DFT results

Calculations on the manganese antimonide (10-10)/magnesium oxide (100) interface with r²SCAN+rVV10 (remark: this method failed a lab check: work of separation) yield a work of separation of 0.339 J/m². Calculations on I-42d CuAlS2(110) on C2221 Y3TaO7(100) with r²SCAN+rVV10 yield a work of separation of 1.03 J/m², a shortest distance across of 1.74 Å and an interface dipole of 1.95 eV. Calculations on the platinum(111)/tungsten mononitride (10-10) interface, fit 4 with r²SCAN+rVV10 yield a work of separation of 2.10 J/m², a shortest distance across of 2.06 Å and a contact potential of 0.755 eV. With r²SCAN+rVV10, we obtain for the bismuth oxide (010)/niobium pentoxide (100) interface a work of separation of 0.675 J/m², a shortest distance across of 1.87 Å and an interface dipole of -2.13 eV. With r²SCAN+rVV10, we obtain for Sc(0001) on YF3(010) (β-YF3 structure) (remark: this method failed a lab check: a work of adhesion's change between two substrates) a work of separation of 0.960 J/m², a work of adhesion (at most twice the metal's surface energy) of 0.958 J/m² and a contact angle of 111 degrees. Calculations on the gadolinium titanate (110)/lead sulfide (110) interface with r²SCAN+rVV10 yield a work of separation of 0.536 J/m², a shortest distance across of 2.38 Å and an interface dipole of -1.45 eV. With r²SCAN+rVV10, we obtain for Pbam Bi2Al4O9(010) on Amm2 BaTiO3(010) a work of separation of 0.499 J/m², a shortest distance across of 2.23 Å and an interface dipole of -0.803 eV. With r²SCAN+rVV10, we obtain for the barium molybdate (001)/cubic cadmium sulfide (110) interface, fit 2 a work of separation of 0.561 J/m², a shortest distance across of 2.34 Å and an interface dipole of -0.880 eV.